Calculated properties

When Ca2 Cu1 Mo1 in #51 is calculated with r²SCAN, the volume per atom is 27.4 A^3/atom.

We ran r²SCAN on F1 N1 S1 Sr1 Zr1 in #59 and found that its volume per atom is 17.7 A^3/atom.

When Ni3 P3 V1 in #62 is calculated with r2SCAN+rVV10, the volume per atom is 12.0 A^3/atom.

We ran r²SCAN on N2 Ni1 Ta1 in #166 and found that its volume per atom is 12.3 A^3/atom.